Calculated properties

We ran rSCAN on K3BSb2 (C2/c) and found that its hole mass (harmonic mean over directions) is 0.674 m_e. We ran r²SCAN on InV₂O₆ (No. 12) and found that its formation energy is -2.39 eV per atom. When Ni₂LaO₄ (No. 88) is calculated with vdW-DF (remark: doubtful: it includes the strain energy of another functional's geometry), the formation energy is -1.96 eV per atom. When C₄H₈N₂O₄ (No. 12) is calculated with r2SCAN+D3(BJ) (remark: doubtful), the hole mass (harmonic mean over directions) is 5.354 m_e. When InSbSe₂Te (No. 156) is calculated with HSE06+D3(BJ), the volume is 26.4 Å³ per atom. We ran SOGGA11 on TaAs (No. 225) and found that its elastic constant C44 is 23.46 GPa and its Poisson's ratio (Hill average) is 0.343. When CdMgSe₂ (No. 115) is calculated with DD-RSH-CAM, the calculated band gap is 3.05 eV. We ran r2SCAN+rVV10 on MoPt₃Se₆Te₂ (No. 25) (fixed W₃MoSe₆Te₂ cell) and found that its density of states within about 0.4 eV of the Fermi level is 0.535 states/eV per atom. We ran GGA-PBEsol on Zr2TiCo3Cu6 (Fmmm) and found that its calculated band gap is 0.00 eV. When PdNiPt₅Si₂ (No. 119) is calculated with vdW-DF2, the density of states within about 0.2 eV of the Fermi level is 0.662 states/eV per atom. When PtS₂ (No. 166) (pressure: 8 GPa) is calculated with evGW0@PBEsol, the calculated band gap is 1.47 eV. When PtS2 (P-3m1) at ambient pressure is measured, the band gap is 0.95 eV (layer-type structure). When Nb2Ti3V4 (P-3m1) (+2% biaxial strain in the (0001) plane) is calculated with r²SCAN, the density of states within about 0.2 eV of the Fermi level is 1.090 states/eV per atom, the energy relative to the unstrained cell is 6.656 meV/atom and the mean in-plane stress, positive in tension is 3.546 GPa.